ordered Zr0.5Ti0.5IrSb (Pm) by HSE06 → calculated min. direct gap 1.85 eV, calculated SOC-corrected band gap 1.66 eV, calculated minimum direct band gap with spin-orbit coupling 1.72 eV
C18H13BrS (P-1) by r2SCAN+rVV10 → calculated min. direct gap 2.71 eV
Mg3WO6 (R-3) by GW (G₀W₀@r2SCAN) → calculated min. direct gap 5.70 eV, quasiparticle renormalization factor Z at the VBM 0.76, quasiparticle residue at the bottom of the conduction band 0.80, calculated SOC-corrected band gap 5.52 eV, calculated minimum direct band gap with spin-orbit coupling 5.65 eV
NaGaTeS (I212121) by HSE06 → calculated min. direct gap 3.01 eV, calculated SOC-corrected band gap 2.90 eV, calculated minimum direct band gap with spin-orbit coupling 2.90 eV